Calculated properties

We ran hybrid DFT (HSE06) on an arsenic dopant on a selenium site (As_Se) (site 6 of 6) in monoclinic ordered Mg0.375Cd0.625Se in Pm, monoclinic (1 in 16) (remark: doubtful) and found that its computed largest E_g near the Fermi energy is 1.051 eV.
When a neutral Te interstitial in Ge7S2SeTe4 in Cm (42-atom cell) is calculated with hybrid DFT (HSE06), the computed largest E_g near the Fermi energy is 0.283 eV and the computed HOMO-LUMO energy gap ΔE_HL is 0.000 eV.
We ran r2SCAN+rVV10 on Sn substituting for Pb (site 3 of 4) in MgPb7Se8 in P-1 (1 in 14) and found that its computed largest E_g near the Fermi energy is 0.691 eV and its computed HOMO-LUMO energy gap ΔE_HL is 0.691 eV.
When As substituting for N in RuCd2C6N6 in P-31m (5.56% As) is calculated with r2SCAN50, the computed largest E_g near the Fermi energy is 5.972 eV and the computed HOMO-LUMO energy gap ΔE_HL is 5.972 eV.